Simulation summary

## orthorhombic lanthanum mononitride (LaN) [Imm2]
r2SCANh results
formation energy: -1.55 eV atom⁻¹
experiment: LaN (cubic, Fm-3m): formation enthalpy -299.2 kJ/mol (298 K)

## BeSi4S9 [P42/mnm]
r²SCAN results
atomic volume: 23.0 Å³ per atom

## monoclinic BeGeSe3 [Cc]
r²SCAN results
formation energy: -0.49 eV atom⁻¹

## Cs4Te3S3 [P1], (11-2) surface
r2SCAN+rVV10 results
remark: perhaps lowered by a distortion
E_surf: 0.30 J/m²

## SbOF [P212121], (100) surface
r2SCAN+D4 results
E_surf: 0.25 J/m²

## tetragonal ZnSi7As2 [I-4m2]
r2SCAN+rVV10 results
formation energy: -0.08 eV atom⁻¹

## Ca3Al2Si3O12 [Ia-3d]
r²SCAN results
energy released on reaction with ice: 0.00 eV per molecule
mass of H₂O taken up from ice in the first step relative to the material's initial mass: 0.00 %

## orthorhombic CdBiO2Cl [Pnma]
HSE06+D3 results
magnetic moment: 0.00 μB/atom

## triclinic Cd3Li2GeTe3Se2S [P1]
r2SCAN+rVV10 results
bulk modulus K: 32 GPa

## dicesium tin hexaiodide double perovskite
r2SCAN+rVV10 results
density: 4.86 g/cm³
signed distance to the hull of all other phases (positive above): -34 meV/atom
crystal binding energy relative to isolated atoms: 2.61 eV atom⁻¹

## hexagonal W3O13P2 [P-62m]
r2SCAN+rVV10 results
density: 5.41 g/cm³
signed distance to the hull of all other phases (positive above): 38 meV/atom
crystal binding energy relative to isolated atoms: 6.16 eV atom⁻¹
density of states at the Fermi level: 0.14 per eV per atom

## rhombohedral Po2Te3 [R-3m], (01-15) face
r2SCAN+rVV10 results
workfunction: 4.65 eV

## orthorhombic CdCaSiS4 [Ama2]
r2SCAN+rVV10 results
formation energy: -1.28 eV atom⁻¹

## FeV2O6 [C2/c], temperature: 300
Boltzmann equation in r2SCAN+U results
mean phonon Γ/ω at 300 K (r2SCAN+U BTE): 7.70 %
relative contribution of phonon coherences to the lattice thermal conductivity at 300 K (BTE, r2SCAN+U): 50.03 %

## hexagonal GaCu [P-6m2]
r2SCAN+rVV10 results
a-axis plasma energy ħω_p: 7.98 eV
plasma frequency for light polarized along b: 7.98 eV
c-axis plasma frequency: 7.63 eV
ω_p (maximum over directions): 7.98 eV

## orthorhombic HgKCsGe [Ama2]
r²SCAN results
ε_∞ (r2SCAN): 10.21